formula	case	theory	remark	molecular adsorption energy (negative if bound) [eV]
clean Co(0001) surface	MoO2Cl2 adsorbed on a full inhibitor layer of 3-hexyne (bound by hexyne → C6H9* + ½ H2; 3.4 per nm²), less one molecule per cell,, surface cell area 1.47 nm²	optB88-vdW//r2SCAN+rVV10	not checked against measurements; the reference layer relaxed to a lower form	-2.40
bare Ru(0001)	(cyclopentadienyl)tris(dimethylamido)hafnium adsorbed on a full inhibitor layer of (dimethylamino)trimethylsilane (bound by SiMe3(NMe2) → SiC5H14N* + ½ H2; 1.9 per nm²), less one molecule per cell,, 1.57 nm² cell	r2SCAN+rVV10	not checked against measurements	-2.29
amorphous SiO2 surface with an OH density of 4.1 nm⁻²	Mo(C6H6)2 adsorbed on a full inhibitor layer of acetic acid (bound by AcOH + OH* → C2H3O2* + H2O; 3.4 per nm²), less one molecule per cell,, surface cell area 1.45 nm²	optB88-vdW//r2SCAN+rVV10	not checked against measurements; a structure isn't fully relaxed; one patch of a glass that a learned potential made; the slab has a lower form	-0.79
hydroxylated monoclinic ZrO2(-111), with 4.5 bridging OH per nm², carrying the product of O-H* + RuCp2 → O-Ru(C5H5)* + CpH	H2 adsorbed, 1.33 nm² cell	r2SCAN+rVV10	not checked against measurements; the precursor's own reaction is doubtful	-0.08
amorphous Al2O3 with 7.2 OH per nm²	butyl(dimethylamino)dimethylsilane adsorbed, 2.22 nm² cell	rev-vdW-DF2//r2SCAN+rVV10	not checked against measurements; one patch of a glass that a learned potential made; the slab has a lower form	-1.25
bare W(110)	HfCl4 adsorbed on a full inhibitor layer of thiophene (bound by thiophene → C4H4S*; 2.7 per nm²), 1.48 nm² cell	rev-vdW-DF2//r2SCAN+rVV10	not checked against measurements	-0.64
clean Cu(111) surface	chlorotrimethylsilane adsorbed, surface cell area 0.88 nm²	rev-vdW-DF2//r2SCAN+rVV10	this method missed its lab check on desorption	-0.42
bare Mo(110)	trimethylaluminium adsorbed, 1.12 nm² cell	r2SCAN+rVV10	a lower, reacted state exists	-2.16